Calculated properties

## rhombohedral ScBiFe2O6 (R3, no. 146), spin-restricted
LDA results
remark: doubtful
density of states within about 0.2 eV of the Fermi level: 0.879 states/eV per atom
energy relative to the ferromagnetic start: 38.42 meV per Fe atom

## ScNbSi4 (I4/mmm)
AM05 results
density of states within about 0.2 eV of the Fermi level: 0.538 states/eV per atom

## trigonal GePbCSn (P3m1, no. 156), under biaxial strain of +3% in the (0001) plane, other dimensions fixed
GGA-PBE results
remark: doubtful
density of states within about 0.2 eV of the Fermi level: 0.249 states/eV per atom
mean Fermi velocity: 3.420 10⁵ m/s

## NiAs-type TiSb
rSCAN results
density of states within about 0.2 eV of the Fermi level: 0.844 states/eV per atom
mean Fermi velocity: 2.635 10⁵ m/s